Computed values

the system of one C atom and an unsupported 1H-WSe₂ monolayer with one vacant Se site in its upper face was studied in HSE06-D3(BJ) on r2SCAN+rVV10 geometries (remark: r2SCAN+rVV10 missed the one such barrier measured; bonds of the sheet break open; only between two bound sites, not for getting free; partly strain, at r2SCAN+rVV10's lattice constant), where its barrier for passage through the layer for an atom arriving from above, measured from where it lands equals 5.19 eV and its translocation barrier from the lower-side landing site equals 0.74 eV.

Pb adatom on freestanding h-BN monolayer with one missing hexagonal ring (six atoms) was studied in RPBE on r2SCAN+rVV10 geometries (remark: not checked against measurements; leaving the opening costs more), where its energy barrier for passing through the monolayer from the landing site equals 0.09 eV.

single Sc atom on freestanding 1T-HfSe₂ monolayer with one Se vacancy in the top Se layer was studied in RPBE on r2SCAN+rVV10 geometries (remark: not checked against measurements; may not be converged), where its through-sheet diffusion barrier from above, starting at the landing site equals 1.74 eV and its Eb(bottom→top) through the sheet, referenced to the landing site equals 1.74 eV.

one W atom on free-standing pristine hexagonal bilayer SiO2 was studied in r2SCAN+rVV10 (remark: not checked against measurements; the top is a crossing of two electronic states; a lower site may be missing; a trap on the path costs more to leave; assumes that the spin changes freely), where its energy barrier for passing through the monolayer from the landing site equals 1.25 eV.

one Ga atom on free-standing monolayer h-BN with a 21.8° tilt boundary of pentagons and heptagons, with N-N bonds was studied in HSE06+rVV10 on r2SCAN+rVV10 geometries (remark: not checked against measurements), where its through-sheet diffusion barrier from above, starting at the landing site equals 2.74 eV and its Eb(bottom→top) through the sheet, referenced to the landing site equals 2.75 eV.

Within r2SCAN+rVV10, one N atom on free-standing monolayer h-BN with a four-atom hole (one N and its three neighbours) whose 6 rim atoms each carry one H (remark: r2SCAN+rVV10 missed the one such barrier measured; the atom falls into the opening, which then holds it; a hop in from further out wasn't calculated; leaving the opening costs more; changing places with one of the sheet's atoms may be far easier) is found to have an energy barrier for passing through the sheet from the landing site of 0.00 eV.

Within HSE06+rVV10 on r2SCAN+rVV10 geometries, single Cs atom on free-standing monolayer 1H-WS₂ with a V_WS3 vacancy complex (one W and three neighbouring S, cut from the upper face) (remark: not checked against measurements) is found to have a through-sheet diffusion barrier from above, starting at the landing site of 5.12 eV and an Eb(bottom→top) through the sheet, referenced to the landing site of 5.10 eV.

the system of one H atom and an unsupported 1H-MoS₂ monolayer with one vacant S site in its upper face was studied in HSE06-D3(BJ) on r2SCAN+rVV10 geometries (remark: r2SCAN+rVV10 missed the one such barrier measured; partly strain, at r2SCAN+rVV10's lattice constant), where its barrier for passage through the layer for an atom arriving from above, measured from where it lands equals 2.07 eV, its translocation barrier from the lower-side landing site equals 0.88 eV, its transition-state energy ETS for penetration (isolated-atom reference) equals -0.71 eV, its energy relative to ½ H₂ at the transition state for passing through equals 1.55 eV and its energy relative to an adatom on the pristine sheet, at the transition state for passing through equals 0.06 eV.

one Cs atom on suspended single-layer 1H-WSe₂ with a pair of neighbouring V_Se in the upper face was studied in r2SCAN+rVV10 (remark: not checked against measurements), where its through-sheet diffusion barrier from above, starting at the landing site equals 10.09 eV and its Eb(bottom→top) through the sheet, referenced to the landing site equals 9.61 eV.

H/h-BN (one atom on a free-standing monolayer with a single N vacancy) (two-sided asymmetry of the relaxed defect, with one side defined as upper) was studied in r2SCAN+rVV10 (remark: r2SCAN+rVV10 missed the one such barrier measured; only between two bound sites, not for getting free; leaving the opening costs more), where its barrier for passage through the layer for an atom arriving from above, measured from where it lands equals 1.92 eV and its translocation barrier from the lower-side landing site equals 1.92 eV.

one Ti atom on free-standing pristine monolayer 1H-MoS₂, at 6% biaxial tension was studied in r2SCAN+rVV10 (remark: not checked against measurements; may not be converged; a trap on the path costs more to leave; the highest hop lies on one face, not in the crossing), where its energy barrier for passing through the monolayer from the landing site equals 0.25 eV.

Within rev-vdW-DF2 on r2SCAN+rVV10 geometries, one Se atom on free-standing monolayer 1H-WSe2 with two Se vacancies, one in each face and as close as they can be (remark: r2SCAN+rVV10 missed the one such barrier measured; bonds of the sheet break open; only between two bound sites, not for getting free; assumes that the spin changes freely; leaving the opening costs more; changing places with one of the sheet's atoms may be far easier; partly strain, at r2SCAN+rVV10's lattice constant) is found to have an energy barrier for passing through the sheet from the landing site of 2.91 eV.

Within HSE06-D3(BJ) on r2SCAN+rVV10 geometries, a lone S atom on free-standing monolayer h-BN with a four-atom defect hole consisting of one N site and its three neighbouring sites (remark: r2SCAN+rVV10 missed the one such barrier measured; bonds of the sheet break open; the top is no saddle, but the path's highest minimum; only between two bound sites, not for getting free; leaving the opening costs more; partly strain, at r2SCAN+rVV10's lattice constant) is found to have an energy barrier for passing through the sheet from the landing site of 0.00 eV.

a single C atom on a pristine freestanding 1H-MoS₂ monolayer was studied in RPBE-D3(0) on r2SCAN+rVV10 geometries (remark: r2SCAN+rVV10 missed the one such barrier measured; bonds of the sheet break open; a trap on the path costs more to leave; only between two bound sites, not for getting free; partly strain, at r2SCAN+rVV10's lattice constant), where its energy barrier for passing through the sheet from the landing site equals 0.57 eV.

one Re atom on free-standing monolayer 1T-PtS2 with two S vacancies, one in each face and as close as they can be was studied in HSE06+rVV10 on r2SCAN+rVV10 geometries (remark: not checked against measurements; may not be converged; the empty opening is metastable; a trap on the path costs more to leave), where its energy barrier for passing through the monolayer from the landing site equals 0.80 eV.

Within rev-vdW-DF2 on r2SCAN+rVV10 geometries, Sr adatom on a free-standing 1H-WS₂ monolayer with two neighbouring V_S2 column vacancies, top and bottom S missing in each (remark: not checked against measurements) is found to have an energy barrier for passing through the monolayer from the landing site of 5.20 eV.

Within rev-vdW-DF2 on r2SCAN+rVV10 geometries, one strontium atom on an unsupported, defect-free monolayer of GaSe (remark: not checked against measurements) is found to have an energy barrier for passing through the monolayer from the landing site of 2.02 eV.

one Hf atom on free-standing monolayer 1H-MoSe2 with O in place of one Se of the upper face was studied in r2SCAN+rVV10 (remark: not checked against measurements; from below, a trap on the path costs more to leave; the highest hop lies on one face, not in the crossing; leaving the opening costs more), where its through-sheet diffusion barrier from above, starting at the landing site equals 1.93 eV and its Eb(bottom→top) through the sheet, referenced to the landing site equals 0.01 eV.

Within r2SCAN+rVV10, single Au atom on freestanding pristine monolayer PtSe₂ in the 1T phase (remark: not checked against measurements; may not be converged) is found to have an energy barrier for passing through the monolayer from the landing site of 1.94 eV.

Within rev-vdW-DF2 on r2SCAN+rVV10 geometries, single Cd atom on free-standing monolayer 1H-WS₂ with one S of the top layer substituted by O (remark: not checked against measurements) is found to have a through-sheet diffusion barrier from above, starting at the landing site of 8.67 eV and an Eb(bottom→top) through the sheet, referenced to the landing site of 8.56 eV.

Within r2SCAN+rVV10, one Sr atom on free-standing monolayer 1H-MoS2 with O in place of one S of the upper face (remark: not checked against measurements; assumes that the spin changes freely) is found to have a through-sheet diffusion barrier from above, starting at the landing site of 8.17 eV and an Eb(bottom→top) through the sheet, referenced to the landing site of 7.14 eV.

Within r2SCAN+rVV10, one O atom on free-standing graphene with a divacancy whose 4 rim atoms each carry one H (remark: r2SCAN+rVV10 missed the one such barrier measured; a trap on the path costs more to leave; only between two bound sites, not for getting free) is found to have an energy barrier for passing through the sheet from the landing site of 1.12 eV.

Within r2SCAN+rVV10, one Ta atom on free-standing pristine monolayer 1H-WSe2, at 4% biaxial tension (remark: not checked against measurements; may not be converged; a trap on the path costs more to leave) is found to have an energy barrier for passing through the monolayer from the landing site of 0.62 eV.

one Ga atom on free-standing monolayer 1H-MoTe2 with O in place of one Te of the upper face was studied in r2SCAN+rVV10 (remark: not checked against measurements), where its through-sheet diffusion barrier from above, starting at the landing site equals 2.51 eV and its Eb(bottom→top) through the sheet, referenced to the landing site equals 1.89 eV.

single Sc atom on free-standing monolayer 1H-WS₂ with a V_WS3 vacancy complex (one W and three neighbouring S, cut from the upper face) was studied in rev-vdW-DF2 on r2SCAN+rVV10 geometries (remark: not checked against measurements; leaving the opening costs more), where its through-sheet diffusion barrier from above, starting at the landing site equals 0.42 eV and its Eb(bottom→top) through the sheet, referenced to the landing site equals 0.17 eV.

Within HSE06+rVV10 on r2SCAN+rVV10 geometries, single Cs atom on free-standing monolayer 1H-MoSe₂ with a V_MoSe3 vacancy complex (one Mo and three neighbouring Se, cut from the upper face) (remark: not checked against measurements) is found to have a through-sheet diffusion barrier from above, starting at the landing site of 3.66 eV and an Eb(bottom→top) through the sheet, referenced to the landing site of 3.76 eV.